Relaxed structures from a DFT study of these cases:
- a Si dangling bond (backed by three N) with added F near the interface of Si3N4 on GaN(1-100)
- a Si dangling bond (backed by three N) near the interface of Si3N4 on GaN(1-100)

They can include metastable forms and reference structures, such as a clean host or a free molecule. Learned potentials proposed many of the starting structures, and made any amorphous part.

A periodic cell (FGa80H18N150Si50, charge +1), relaxed in HSE06:
299
Lattice="12.7344 0 0 0 10.3688 0 -0.7444 -0.0573 24.4299" pbc="T T T"
H 7.694 9.914 0.027
Ga 4.665 2.411 0.465
Ga 7.763 2.578 0.48
N 4.542 4.457 0.524
N 1.401 9.597 0.633
Ga 1.454 2.509 0.679
Ga 10.895 2.472 0.657
N 1.281 4.565 0.665
N 7.678 4.592 0.7
N 10.814 4.482 0.762
N 10.803 9.654 0.799
Ga 1.271 7.671 0.922
Ga 4.533 7.737 0.925
N 4.711 9.682 0.862
Ga 7.69 7.703 0.978
Ga 10.813 7.694 0.981
N 7.749 9.646 1.007
N 3.08 1.926 1.618
N 12.536 1.918 1.589
N 6.23 1.98 1.591
N 9.293 1.951 1.624
Ga 2.939 5.125 1.575
Ga 12.526 10.334 1.568
Ga 6.088 5.119 1.69
Ga 12.445 5.137 1.702
Ga 3.019 10.337 1.663
Ga 6.192 0.046 1.812
Ga 9.307 0.016 1.827
Ga 9.253 5.127 1.761
N 2.902 7.075 1.758
N 6.08 7.056 1.84
N 9.254 7.062 1.893
N 12.411 7.09 1.857
N 2.962 4.511 3.438
N 12.521 9.713 3.447
Ga 12.523 2.538 3.471
Ga 3.016 2.558 3.463
Ga 6.171 2.567 3.47
Ga 9.318 2.559 3.503
N 6.122 4.506 3.512
N 12.49 4.49 3.517
N 2.969 9.692 3.485
N 9.299 4.497 3.566
Ga 2.933 7.728 3.577
Ga 6.116 7.745 3.628
Ga 12.476 7.753 3.635
N 6.155 9.708 3.599
N 9.338 9.702 3.607
Ga 9.298 7.741 3.671
N 1.399 1.928 4.386
N 4.584 1.928 4.419
N 7.74 1.928 4.439
N 10.932 1.924 4.412
Ga 1.37 5.138 4.414
Ga 4.53 5.151 4.435
Ga 1.375 10.344 4.401
Ga 10.909 5.141 4.473
Ga 7.706 5.152 4.477
N 1.35 7.096 4.487
N 4.516 7.103 4.5
N 7.697 7.1 4.537
N 10.898 7.095 4.538
Ga 4.544 10.346 4.456
Ga 10.958 10.344 4.452
Ga 7.741 10.35 4.503
Ga 1.393 2.56 6.249
N 1.381 9.7 6.239
Ga 4.576 2.571 6.27
Ga 7.748 2.568 6.29
Ga 10.94 2.555 6.276
N 1.387 4.512 6.259
N 4.557 4.521 6.273
N 7.727 4.514 6.301
N 10.919 4.504 6.303
Ga 1.368 7.741 6.311
Ga 4.543 7.751 6.325
N 4.548 9.707 6.278
N 7.751 9.7 6.305
N 10.958 9.696 6.28
Ga 7.72 7.747 6.353
Ga 10.91 7.738 6.354
Ga 6.149 -0.013 7.177
N -0.19 1.919 7.193
N 2.98 1.935 7.189
N 6.158 1.941 7.217
N 9.349 1.924 7.202
Ga -0.207 5.137 7.201
Ga 9.319 5.143 7.232
Ga 2.971 5.156 7.207
Ga 6.142 5.162 7.227
N -0.219 7.092 7.222
N 2.954 7.109 7.224
N 6.127 7.114 7.249
N 9.31 7.095 7.248
Ga -0.186 10.334 7.197
Ga 2.957 10.349 7.184
Ga 9.357 10.338 7.183
Ga 2.999 2.589 9.031
N -0.193 4.492 9.036
Ga -0.229 7.729 9.045
Ga 2.967 7.76 9.046
N -0.165 9.686 9.029
N 2.977 9.715 9.012
N 6.166 9.726 8.982
N 9.359 9.684 8.989
Ga -0.175 2.541 9.05
Ga 6.18 2.597 9.066
Ga 9.36 2.558 9.054
N 2.999 4.537 9.053
N 6.163 4.539 9.062
N 9.311 4.505 9.07
Ga 9.297 7.73 9.079
Ga 6.146 7.773 9.077
Ga 4.584 0.037 9.869
Ga 7.771 -0.012 9.873
N 1.367 7.099 9.943
N 10.904 7.054 9.936
Ga 10.951 10.298 9.903
N 1.436 1.916 9.986
N 10.965 1.884 9.966
N 4.574 1.995 9.997
N 7.778 1.951 9.998
Ga 1.394 5.14 9.961
Ga 10.929 5.102 9.95
Ga 4.595 5.184 10.006
Ga 7.726 5.16 10.044
N 4.548 7.134 9.98
N 7.707 7.111 10.039
Ga 1.416 10.33 9.987
N 7.782 9.692 11.638
N 4.645 9.784 11.638
Ga 1.322 7.747 11.742
N 10.969 9.599 11.682
Ga 1.491 2.536 11.822
Ga 11.002 2.474 11.816
Ga 4.608 2.683 11.846
N 10.932 4.415 11.757
N 1.431 4.481 11.789
Ga 10.851 7.656 11.754
Ga 4.515 7.831 11.777
N 1.463 9.704 11.848
Ga 7.825 2.605 11.856
N 4.644 4.629 11.87
N 7.688 4.557 11.91
Ga 7.675 7.77 11.893
Ga 6.251 0.056 12.541
N 6.204 1.975 12.642
N -0.28 6.986 12.621
Ga 9.383 10.16 12.607
N -0.066 1.862 12.737
Ga -0.207 4.981 12.714
Ga 2.98 5.183 12.743
N 2.882 7.114 12.691
Ga -0.202 10.256 12.722
Ga 3.171 -0.028 12.752
N 9.416 1.751 12.781
Ga 9.361 4.973 12.786
N 9.292 6.957 12.767
N 3.089 1.942 12.936
N 6.026 7.378 12.935
Ga 6.15 5.311 13.035
H 6.189 2.156 13.645
N 3.881 9.174 14.132
H 11.998 9.849 14.11
Si 2.71 7.993 14.211
N 9.006 9.222 14.201
Si -0.276 7.468 14.277
Si 5.49 8.558 14.346
Si -0.063 2.397 14.431
N 9.348 3.899 14.375
N -0.293 4.054 14.361
N 3.233 4.365 14.39
Si 9.305 7.563 14.44
N 6.404 9.973 14.366
Si 9.62 2.21 14.492
Si 2.991 2.683 14.582
N 1.101 8.473 14.602
N 6.057 5.015 14.992
N 10.907 7.532 14.963
N 11.214 1.757 15.11
Si 7.909 10.055 15.171
H 11.22 0.763 15.321
N 1.488 2.159 15.297
N 0.306 6.316 15.375
Si 4.517 4.441 15.519
N 8.452 6.34 15.493
N 8.597 1.255 15.594
N 2.914 7.148 15.672
N 4.318 2.667 15.79
Si -0.355 4.87 15.839
N 5.614 7.594 15.761
Si 9.2 4.703 15.854
H 10.97 7.218 15.922
Si 6.791 6.317 16.032
Si 1.31 7.451 16.058
H 7.314 3.592 16.425
N 10.792 4.863 16.532
N 7.743 9.07 16.544
Si 4.228 7.125 16.682
H 6.776 8.782 16.661
N 2.32 0.105 16.836
N 8.233 3.599 16.864
Si 1.754 1.772 16.993
N 4.301 5.385 16.985
Si 8.618 1.916 17.236
H 1.55 5.096 17.169
N 0.631 4.681 17.259
Si 4.477 2.253 17.455
N 0.846 8.024 17.546
H 9.944 9.781 17.664
N 12.093 9.976 17.7
Si 1.094 9.736 17.757
N 0.326 2.106 17.921
N 6.639 6.265 17.91
N 4.827 0.612 18.018
Si 8.553 9.482 17.962
N 10.104 2.135 18.143
N 2.896 2.516 18.107
N 3.871 8.107 18.074
Si 3.482 9.855 18.071
Si 11.612 1.222 18.163
N 5.651 3.301 18.245
Si 10.925 5.299 18.16
N 7.761 0.696 18.297
Si 5.4 5.099 18.255
N 10.961 7.01 18.333
Si 12.09 8.254 18.354
Si 0.435 3.719 18.644
H 2.357 6.192 18.845
Si 6.238 0.287 19.024
N 8.492 8.066 18.956
N 9.417 5.102 19.062
N 11.625 4.105 19.235
N 2.102 9.886 19.185
Si 6.889 7.514 19.272
Si 10.011 3.435 19.438
Si 9.581 6.84 19.399
Si 3.439 7.002 19.394
N 6.077 9.015 19.395
N 4.774 5.85 19.716
F 11.706 1.021 19.75
Si 2.766 2.86 19.834
Si 5.807 2.766 19.909
N 1.6 4.153 19.866
H 7.532 4.338 19.904
N -0.138 8.457 19.975
H 5.393 8.948 20.143
N 6.021 1.169 20.515
N 4.311 3.245 20.499
Si 1.516 8.959 20.465
N 6.979 3.82 20.589
N 2.809 7.84 20.788
N 2.044 1.8 20.96
N 9.448 2.688 20.957
H 11.958 2.988 20.966
N 10.025 7.01 21.023
N 6.903 7.244 21.016
Si 4.746 4.785 21.107
Si 11.931 9.36 21.219
H 2.654 1.065 21.288
H 6.913 6.278 21.303
H 10.693 6.284 21.3
N 10.48 10.21 21.314
Si 1.721 4.95 21.425
N 11.99 2.332 21.743
Si 10.483 1.575 21.83
N 0.692 9.7 21.843
Si 8.014 3.203 21.886
N 3.316 5.197 21.873
Si 0.918 2.265 22.172
Si 5.856 1.012 22.305
N 1.127 6.366 22.316
H 11.51 3.905 22.442
Si 9.627 7.853 22.419
Si 2.599 7.424 22.479
Si 6.855 8.256 22.475
N 1.137 3.888 22.589
N 10.803 9.216 22.554
N 5.555 4.842 22.671
N 5.69 9.582 22.675
N 8.44 4.6 22.848
N 11.415 4.851 22.826
N 8.407 9.043 22.773
N 7.083 2.102 22.923
N 2.678 9.157 23.107
N 4.404 1.252 23.311
N 9.946 1.353 23.447
Si 0.3 5.17 23.393
Si 4.049 5.277 23.428
Si 1.23 10.052 23.426
Si 6.969 5.307 23.523
Si 4.158 9.922 23.543
N 1.079 1.359 23.587
Si 9.936 5.164 23.581
Si 9.646 10.053 23.591
N 3.71 6.906 23.671
N 9.915 6.85 23.729
N 6.858 7.004 23.66
H 0.024 6.826 24.066

A periodic cell (FGa80H18N150Si50, charge +1), relaxed in HSE06:
299
Lattice="12.7344 0 0 0 10.3688 0 -0.7444 -0.0573 24.4299" pbc="T T T"
Ga 7.799 2.59 0.434
Ga 4.697 2.411 0.458
Ga 10.954 2.449 0.499
N 4.57 4.457 0.534
N 1.436 9.6 0.609
N 10.859 9.71 0.641
Ga 1.47 2.528 0.67
N 10.837 4.47 0.739
N 1.293 4.577 0.702
N 7.705 4.604 0.691
N 4.739 9.685 0.835
Ga 1.283 7.684 0.921
Ga 4.562 7.741 0.925
Ga 10.84 7.74 0.913
Ga 7.719 7.708 0.957
N 7.774 9.647 0.969
N 12.542 1.924 1.547
N 9.353 1.951 1.518
Ga 12.544 10.338 1.508
N 3.102 1.927 1.602
N 6.266 1.984 1.572
Ga 2.957 5.13 1.583
Ga 3.037 10.335 1.637
Ga 9.365 0.011 1.712
Ga 6.116 5.122 1.688
Ga 9.287 5.141 1.737
Ga 12.443 5.151 1.7
Ga 6.225 0.046 1.787
N 2.921 7.083 1.753
N 6.11 7.06 1.837
N 12.414 7.112 1.847
N 9.293 7.082 1.87
Ga 12.514 2.545 3.435
Ga 9.336 2.558 3.436
N 2.965 4.515 3.447
N 12.52 9.726 3.416
Ga 3.02 2.56 3.452
Ga 6.178 2.57 3.455
N 6.124 4.51 3.513
N 9.3 4.5 3.546
N 12.484 4.498 3.517
N 2.973 9.7 3.473
N 9.351 9.721 3.539
Ga 2.936 7.735 3.575
Ga 6.125 7.75 3.624
Ga 9.307 7.756 3.646
Ga 12.472 7.766 3.623
N 6.158 9.715 3.583
N 1.393 1.937 4.372
N 4.588 1.934 4.417
N 7.758 1.937 4.411
N 10.929 1.933 4.393
Ga 1.364 5.144 4.412
Ga 4.531 5.155 4.439
Ga 1.37 10.351 4.382
Ga 4.546 10.35 4.448
Ga 10.953 10.352 4.421
Ga 10.902 5.147 4.467
Ga 7.711 5.156 4.469
N 1.347 7.105 4.489
N 4.52 7.111 4.507
N 7.709 7.11 4.538
N 10.896 7.105 4.541
Ga 7.754 10.355 4.468
Ga 1.373 2.566 6.241
N 1.361 9.71 6.234
Ga 4.558 2.575 6.27
Ga 7.733 2.572 6.274
Ga 10.919 2.562 6.261
N 1.366 4.52 6.265
N 4.536 4.528 6.285
N 7.704 4.522 6.305
N 10.896 4.513 6.306
Ga 1.349 7.749 6.314
Ga 4.525 7.757 6.335
N 4.526 9.714 6.28
N 7.726 9.711 6.29
N 10.933 9.708 6.266
Ga 10.891 7.747 6.354
Ga 7.702 7.754 6.358
Ga 2.934 -0.015 7.191
Ga 6.124 -0.01 7.185
N -0.213 1.929 7.194
N 2.958 1.942 7.2
N 6.14 1.948 7.224
N 9.329 1.934 7.201
Ga 12.505 5.146 7.205
Ga 2.948 5.161 7.219
Ga 6.117 5.167 7.242
Ga 9.296 5.151 7.236
N 2.932 7.117 7.249
N 12.495 7.104 7.24
Ga -0.21 10.342 7.19
Ga 9.329 10.346 7.171
N 6.106 7.124 7.279
N 9.291 7.106 7.268
Ga 2.959 2.59 9.048
N -0.23 4.503 9.048
N -0.208 9.698 9.034
N 2.931 9.722 9.033
N 6.105 9.734 9.007
N 9.303 9.694 8.984
Ga -0.213 2.552 9.052
Ga 6.133 2.6 9.08
Ga 9.318 2.568 9.054
N 2.958 4.541 9.074
N 6.111 4.547 9.09
N 9.27 4.517 9.083
Ga -0.266 7.739 9.065
Ga 9.261 7.738 9.101
Ga 2.921 7.765 9.074
Ga 6.095 7.777 9.116
Ga 4.525 0.032 9.922
Ga 7.718 -0.007 9.883
Ga 10.895 10.317 9.885
N 1.392 1.927 10.013
N 10.925 1.904 9.977
N 4.526 1.997 10.038
N 7.735 1.958 10.007
Ga 1.355 5.144 9.982
Ga 10.89 5.113 9.961
Ga 4.539 5.185 10.049
N 1.322 7.106 9.996
N 4.486 7.14 10.047
N 10.872 7.065 9.977
Ga 1.369 10.339 10.005
Ga 7.682 5.17 10.058
N 7.667 7.121 10.075
N 10.877 9.617 11.653
N 7.702 9.7 11.655
N 4.547 9.775 11.715
Ga 10.955 2.487 11.833
N 10.895 4.44 11.78
N 1.372 4.497 11.821
Ga 10.81 7.681 11.796
Ga 1.259 7.76 11.795
Ga 1.426 2.539 11.856
Ga 7.762 2.611 11.862
Ga 4.529 2.682 11.895
N 4.551 4.641 11.932
N 7.63 4.566 11.928
Ga 4.406 7.821 11.858
Ga 7.616 7.778 11.935
N 1.395 9.706 11.877
Ga 6.177 0.055 12.574
Ga 9.31 10.172 12.608
N 6.142 1.979 12.665
Ga -0.253 5.048 12.729
Ga -0.3 10.237 12.691
N -0.121 1.818 12.764
N 9.354 1.762 12.783
Ga 9.307 4.983 12.799
Ga 2.887 5.197 12.839
N 9.261 6.962 12.817
N -0.332 7.094 12.761
Ga 3.076 10.312 12.839
N 2.73 7.143 12.876
N 3.002 1.923 13.004
N 5.946 7.382 12.976
Ga 6.087 5.311 13.056
H 6.142 2.163 13.669
H 11.796 9.708 14.01
N 8.931 9.223 14.199
N -0.306 3.987 14.314
N 3.757 9.15 14.288
N 9.31 3.895 14.381
Si -0.325 7.63 14.442
Si 5.398 8.553 14.396
N 6.32 9.966 14.398
Si 9.558 2.198 14.498
Si -0.117 2.328 14.465
N 3.12 4.331 14.476
Si 9.269 7.579 14.49
Si 2.534 8.009 14.454
Si 2.904 2.633 14.662
N 0.969 8.775 14.879
N 6.004 4.994 15.004
N 11.142 1.738 15.104
N 10.851 7.599 15.11
Si 7.841 10.054 15.185
N 0.305 6.3 15.276
N 1.399 2.087 15.431
H 11.111 0.827 15.543
Si 4.475 4.395 15.541
N 8.406 6.328 15.509
N 8.55 1.248 15.612
Si -0.441 4.868 15.701
N 4.273 2.629 15.801
N 2.784 6.985 15.789
N 5.541 7.564 15.784
Si 9.158 4.7 15.854
Si 6.743 6.301 16.047
H 10.87 7.345 16.091
H 7.312 3.572 16.54
N 10.789 4.918 16.48
N 7.695 9.047 16.545
Si 1.343 6.518 16.573
Si 0.862 9.334 16.586
H 1.637 4.242 16.704
Si 4.185 7.07 16.714
H 6.724 8.799 16.702
N 8.264 3.581 16.9
N 2.201 -0.018 16.961
N 4.271 5.332 17.013
N 0.851 4.768 17.11
Si 1.627 1.631 17.182
Si 8.648 1.893 17.275
Si 4.44 2.197 17.457
N 0.817 7.841 17.476
H 9.92 9.796 17.592
N 12.128 9.914 17.554
N 6.611 6.244 17.901
Si 8.539 9.488 17.944
N 4.79 0.551 17.961
N 0.202 2.151 18.069
N 2.854 2.458 18.143
Si 10.862 5.439 18.086
N 3.828 8.06 18.097
Si 3.433 9.775 18.084
N 10.142 2.134 18.183
N 5.647 3.256 18.207
N 7.744 0.684 18.289
Si 5.394 5.057 18.262
N 10.962 7.121 18.304
Si -0.541 8.309 18.384
Si 11.57 1.042 18.488
Si 0.443 3.788 18.658
H 2.374 6.146 18.773
N 9.377 5.181 18.935
Si 6.203 0.264 18.991
N 8.474 8.093 18.952
N 11.646 4.31 19.124
F 1.435 0.501 19.296
Si 10.027 3.547 19.322
Si 6.879 7.508 19.268
Si 3.442 6.943 19.411
Si 9.583 6.897 19.38
N 6.043 8.993 19.374
N 2.472 9.924 19.563
N 4.771 5.821 19.712
Si 5.852 2.756 19.88
Si 2.806 2.884 19.881
N 1.61 4.178 19.884
H 7.558 4.348 19.865
N -0.06 8.473 19.977
H 5.373 8.934 20.135
N 11.128 0.463 20.182
N 6.037 1.159 20.478
N 4.375 3.265 20.463
N 7.009 3.832 20.554
Si 1.536 8.898 20.566
N 9.511 2.86 20.849
N 2.807 7.728 20.797
H -0.587 3.363 20.918
N 9.994 6.884 20.998
N 6.892 7.221 20.989
Si 4.798 4.776 21.122
Si 11.908 9.548 21.085
N 2.266 1.912 21.153
H 10.668 6.15 21.218
H 7.028 6.264 21.274
Si 10.67 1.708 21.437
N -0.57 2.506 21.453
Si 1.755 4.966 21.481
H 3.029 1.501 21.682
Si 8.075 3.229 21.843
N 0.703 9.766 21.808
N 3.359 5.141 21.895
Si 0.976 2.325 22.172
Si 5.911 1.001 22.273
H 11.562 3.91 22.442
N 1.17 6.383 22.362
Si 9.799 7.841 22.361
Si 6.954 8.259 22.434
N 10.97 9.099 22.424
Si 2.629 7.425 22.516
N 8.522 9.032 22.628
N 1.176 3.928 22.67
N 5.598 4.836 22.681
N 5.755 9.581 22.652
N 8.468 4.598 22.839
N 11.449 4.845 22.838
N 7.145 2.101 22.869
N 10.167 1.337 23.095
N 2.697 9.16 23.08
N 4.445 1.248 23.281
Si 9.848 10.045 23.325
Si 0.317 5.207 23.439
Si 4.089 5.266 23.439
Si 1.224 10.072 23.382
Si 7.012 5.323 23.514
Si 4.197 9.911 23.511
N 1.015 1.381 23.571
Si 9.96 5.168 23.569
N 6.913 7.021 23.637
N 9.927 6.837 23.709
N 3.758 6.9 23.675
H -0.006 6.794 24.095
H 6.966 9.843 24.414

A periodic cell (FGa80H18N150Si50, net moment 1 μB), relaxed in HSE06:
299
Lattice="12.7344 0 0 0 10.3688 0 -0.7444 -0.0573 24.4299" pbc="T T T"
H 7.721 9.89 0.015
Ga 4.671 2.4 0.453
Ga 7.776 2.567 0.463
N 4.544 4.453 0.52
Ga 10.911 2.396 0.623
N 1.423 9.587 0.639
Ga 1.461 2.498 0.684
N 1.288 4.544 0.679
N 7.678 4.585 0.702
N 10.815 4.401 0.788
N 10.822 9.633 0.803
Ga 1.268 7.662 0.914
Ga 4.537 7.729 0.919
N 4.721 9.67 0.85
Ga 7.705 7.685 0.97
Ga 10.822 7.675 0.986
N 7.758 9.626 0.998
N 3.094 1.915 1.621
N 9.299 1.923 1.608
N 12.548 1.886 1.594
N 6.239 1.97 1.584
Ga 2.942 5.116 1.573
Ga 12.535 10.3 1.56
Ga 6.09 5.11 1.683
Ga 12.443 5.106 1.698
Ga 3.027 10.324 1.65
Ga 6.206 0.033 1.794
Ga 9.261 5.11 1.756
N 6.084 7.045 1.837
N 2.904 7.066 1.757
Ga 9.328 10.356 1.79
N 9.254 7.043 1.915
N 12.419 7.063 1.865
N 2.968 4.501 3.442
Ga 3.023 2.548 3.458
Ga 9.326 2.541 3.48
Ga 12.526 2.521 3.461
Ga 6.177 2.556 3.458
N 6.125 4.496 3.511
N 12.494 4.473 3.524
N 2.978 9.684 3.483
N 12.53 9.695 3.454
N 9.3 4.479 3.569
Ga 2.936 7.719 3.571
Ga 6.121 7.737 3.619
Ga 12.48 7.737 3.633
N 6.161 9.7 3.591
N 9.344 9.693 3.597
Ga 9.299 7.733 3.674
N 1.405 1.918 4.386
N 4.592 1.921 4.419
N 7.747 1.92 4.433
N 10.935 1.911 4.41
Ga 1.373 5.128 4.409
Ga 4.534 5.144 4.43
Ga 1.382 10.334 4.395
Ga 4.552 10.339 4.447
Ga 10.961 10.33 4.441
Ga 7.71 5.143 4.47
Ga 10.91 5.128 4.468
N 1.356 7.085 4.492
N 4.52 7.097 4.5
N 7.696 7.092 4.543
N 10.901 7.083 4.544
Ga 7.75 10.342 4.489
Ga 1.396 2.554 6.243
N 1.386 9.695 6.241
Ga 10.942 2.548 6.267
Ga 4.582 2.567 6.264
Ga 7.753 2.562 6.279
N 1.39 4.507 6.261
N 4.56 4.518 6.274
N 7.729 4.509 6.301
N 10.921 4.498 6.305
Ga 1.372 7.736 6.309
Ga 4.546 7.748 6.32
N 4.553 9.704 6.276
N 7.754 9.697 6.3
N 10.96 9.691 6.28
Ga 7.721 7.744 6.351
Ga 10.913 7.732 6.352
Ga 6.154 -0.015 7.171
N -0.188 1.916 7.192
N 2.985 1.933 7.187
N 6.163 1.939 7.214
N 9.352 1.921 7.2
Ga -0.205 5.134 7.197
Ga 9.321 5.139 7.229
Ga 2.974 5.154 7.204
Ga 6.145 5.16 7.223
N -0.216 7.089 7.225
N 2.959 7.107 7.226
Ga -0.184 10.331 7.192
Ga 2.961 10.347 7.18
Ga 9.359 10.335 7.177
N 6.128 7.112 7.252
N 9.311 7.092 7.25
Ga -0.174 2.542 9.046
Ga 3.002 2.59 9.027
Ga 9.362 2.558 9.049
N -0.192 4.493 9.036
Ga -0.228 7.731 9.044
Ga 2.968 7.761 9.045
N -0.165 9.687 9.029
N 2.978 9.717 9.012
N 6.168 9.728 8.98
N 9.358 9.685 8.988
Ga 6.183 2.598 9.06
N 3.001 4.539 9.053
N 6.165 4.541 9.062
N 9.311 4.506 9.07
Ga 9.297 7.73 9.078
Ga 6.146 7.774 9.078
Ga 4.586 0.04 9.867
Ga 7.771 -0.01 9.872
Ga 10.93 5.105 9.95
N 1.368 7.103 9.944
N 10.904 7.057 9.937
Ga 10.95 10.3 9.903
N 1.438 1.92 9.983
N 10.966 1.887 9.966
N 4.577 1.998 9.993
N 7.779 1.953 9.997
Ga 1.396 5.143 9.959
Ga 4.597 5.188 10.005
Ga 7.727 5.163 10.045
N 4.548 7.138 9.985
N 7.707 7.114 10.042
Ga 1.417 10.334 9.984
N 7.78 9.697 11.639
N 4.645 9.789 11.638
Ga 1.321 7.755 11.744
N 10.965 9.604 11.682
Ga 1.493 2.544 11.818
Ga 11.001 2.479 11.817
Ga 4.611 2.69 11.84
N 10.932 4.421 11.758
N 1.431 4.489 11.786
Ga 10.847 7.662 11.754
Ga 4.511 7.837 11.784
N 1.46 9.712 11.847
Ga 7.827 2.609 11.856
N 4.645 4.637 11.868
N 7.687 4.561 11.91
Ga 7.672 7.775 11.896
Ga 6.25 0.059 12.546
N 6.205 1.98 12.64
N -0.282 6.995 12.618
Ga 9.38 10.164 12.614
N -0.066 1.874 12.732
Ga -0.206 4.99 12.716
Ga 2.979 5.193 12.742
N 2.876 7.124 12.701
Ga -0.203 10.267 12.724
Ga 3.169 -0.02 12.75
N 9.415 1.756 12.781
Ga 9.36 4.977 12.788
N 9.29 6.96 12.766
N 3.095 1.95 12.924
N 6.023 7.385 12.938
Ga 6.148 5.318 13.041
H 6.188 2.165 13.642
N 3.873 9.184 14.131
H 11.979 9.87 14.107
Si 2.695 8.007 14.225
N 8.989 9.222 14.201
Si -0.281 7.484 14.274
Si -0.059 2.412 14.43
N 9.342 3.904 14.374
N -0.286 4.069 14.363
N 3.236 4.374 14.384
Si 9.297 7.565 14.443
Si 5.481 8.568 14.355
N 6.398 9.982 14.373
Si 9.619 2.215 14.496
Si 2.997 2.69 14.572
N 1.086 8.501 14.603
N 6.054 5.024 14.994
N 10.901 7.544 14.957
N 11.215 1.773 15.1
Si 7.904 10.058 15.184
N 1.498 2.16 15.271
H 11.223 0.791 15.358
N 0.308 6.339 15.367
Si 4.513 4.45 15.522
N 8.443 6.345 15.492
N 8.604 1.255 15.6
N 2.889 7.18 15.694
N 4.316 2.674 15.786
Si -0.35 4.895 15.84
N 5.596 7.599 15.762
Si 9.199 4.708 15.857
H 10.969 7.269 15.928
Si 6.781 6.328 16.041
Si 1.281 7.488 16.08
H 7.321 3.582 16.426
N 10.792 4.883 16.522
N 7.733 9.069 16.553
Si 4.211 7.141 16.695
H 6.76 8.81 16.683
N 2.291 0.115 16.851
N 8.241 3.595 16.862
Si 1.749 1.788 16.975
N 4.288 5.396 16.98
H 1.552 5.156 17.174
Si 8.627 1.913 17.252
N 0.636 4.734 17.258
Si 4.466 2.26 17.457
N 0.797 8.053 17.564
H 9.935 9.783 17.643
N 12.063 10.011 17.742
N 0.308 2.173 17.83
Si 1.06 9.761 17.784
N 6.624 6.272 17.907
N 4.806 0.618 18.024
Si 8.554 9.482 17.975
N 2.885 2.531 18.099
N 3.85 8.122 18.085
Si 3.447 9.866 18.094
Si 11.632 1.266 18.192
N 10.105 2.135 18.175
N 5.64 3.311 18.239
Si 10.909 5.329 18.151
N 7.75 0.699 18.29
Si 5.38 5.111 18.258
N 10.936 7.033 18.34
Si 12.055 8.286 18.42
Si 0.431 3.753 18.629
H 2.34 6.202 18.82
Si 6.229 0.292 19.02
N 9.397 5.113 19.034
N 8.49 8.07 18.969
N 11.62 4.14 19.219
N 2.065 9.895 19.205
Si 6.887 7.519 19.275
Si 10.006 3.47 19.442
Si 9.572 6.839 19.43
Si 3.402 7.017 19.402
N 6.072 9.019 19.386
N 4.745 5.858 19.711
F 11.949 1.208 19.75
Si 2.749 2.873 19.831
Si 5.791 2.771 19.905
N 1.591 4.172 19.863
H 7.512 4.342 19.898
N -0.22 8.488 20.04
H 5.397 8.95 20.142
N 6.019 1.175 20.508
N 4.297 3.25 20.492
Si 1.423 8.981 20.489
N 6.952 3.837 20.586
N 2.745 7.846 20.782
N 2.016 1.818 20.948
N 10.481 0.052 20.975
N 9.438 2.761 20.953
H 11.97 3.061 21.003
N 6.891 7.231 21.003
Si 4.743 4.79 21.103
N 10.011 6.912 21.057
H 2.567 1.017 21.211
H 10.696 6.182 21.272
H 6.887 6.266 21.29
Si 11.792 9.371 21.347
Si 1.715 4.959 21.432
Si 10.476 1.6 21.765
N 11.97 2.405 21.78
N 0.638 9.755 21.848
Si 7.999 3.21 21.873
N 3.313 5.201 21.868
Si 0.902 2.271 22.178
Si 5.873 1 22.3
N 1.118 6.364 22.33
H 11.526 3.878 22.49
Si 2.576 7.437 22.474
Si 9.748 7.754 22.491
Si 6.929 8.251 22.46
N 1.149 3.892 22.6
N 5.55 4.844 22.672
N 8.515 8.982 22.723
N 5.736 9.576 22.669
N 11.027 8.884 22.804
N 7.093 2.094 22.911
N 8.424 4.563 22.864
N 11.411 4.833 22.867
N 2.676 9.17 23.087
N 4.421 1.238 23.307
N 10.011 1.273 23.396
Si 0.296 5.166 23.406
Si 4.043 5.281 23.422
Si 1.216 10.056 23.413
Si 6.972 5.308 23.522
Si 4.173 9.908 23.527
Si 9.819 9.943 23.504
N 1.088 1.368 23.595
Si 9.919 5.088 23.617
N 3.691 6.908 23.666
N 6.849 7.005 23.652
N 9.787 6.732 23.818
H 0.012 6.786 24.084
